First-principles data

[DFT-LDA] Al1 In2 Se2 Te1 (space group Cm, no. 8), biaxially strained by -1% in the (001) plane: hole mass (harmonic mean over directions) = 0.260 m_e
[DFT (PBEsol)] ordered Hf0.5Ti0.5O2 (space group P-421m, no. 113), biaxially strained by +0.5% in the (001) plane (remark: doubtful): electron effective mass = 3.29 electron masses